DFT results

According to DFT-PBEsol, a neutral silicon vacancy (site 1 of 7) in SiGe in P1 (Ge-rich limit, 28-atom supercell) (remark: doubtful: a label or description may not fit the structure that was computed) has a formation energy of 2.63 eV.

At the DFT (LDA) level, a neutral phosphorus-on-aluminum antisite (site 1 of 2) in Ga₄Al₃P₇ in Imm2 (relative to the pure elements, supercell of 28 atoms) (remark: doubtful: it includes the strain energy of another functional's geometry) shows a formation energy of 3.04 eV.

According to DFT-PBEsol, a neutral aluminum vacancy (site 3 of 4) in GaAl₄B₃N₈ in Cm (relative to the pure elements, supercell of 48 atoms) (remark: doubtful: the cell isn't fully relaxed) has a formation energy of 8.56 eV.

According to DFT-HSE06, a neutral arsenic-on-phosphorus antisite in In₂Ga₂PAs₃ in Fmm2 (relative to the pure elements, supercell of 32 atoms) (remark: doubtful: it includes the strain energy of another functional's geometry) has a formation energy of 0.02 eV.